Simulation summary

ScHfZnIn [P4mm] was studied in DFT (LDA) (remark: doubtful: it includes the strain energy of another functional's geometry), where its formation energy equals -0.30 eV per atom.
Zr₃C [Immm] was studied in DFT (r2SCAN), where its average volume per atom equals 19.3 Å^3/atom.
HfSc₂B₆ [P6/mmm] was studied in MACE-MPA-0 (machine-learned potential), where its G_VRH equals 193.0 GPa, its Young's modulus E in the Hill approximation equals 449.5 GPa, its elastic modulus C11 equals 496.5 GPa, its elastic modulus C12 equals 67.44 GPa, its elastic modulus C13 equals 112.6 GPa and its elastic modulus C33 equals 431.7 GPa.
strontium pyroantimonate weberite (biaxial ε∥ = -0.8%, (001) plane) was studied in DFT-PBEsol, where its ΔE vs. the undeformed cell equals 1.668 meV per atom and its direction-averaged in-plane stress σip (positive for tension) equals -2.481 GPa.
Within DFT (r2SCAN), La₂Br₄ICl [Amm2] ([010], [100] shear strain component = +1.2%) is found to have a theoretical energy band gap of 2.86 eV.
Zr3InN [Pm-3m] was studied in PET-OMat-S (machine-learned potential), where its average volume per atom equals 18.4 Å^3/atom.
Within DFT-PBEsol, LiLaS₂ [R3̄m] is found to have a formation energy of -1.86 eV per atom.
Within hybrid DFT (HSE06), CaHf2Ir2 [I4/mmm] (on the lattice of CaNb2Ir2) is found to have a theoretical energy band gap of 0.00 eV.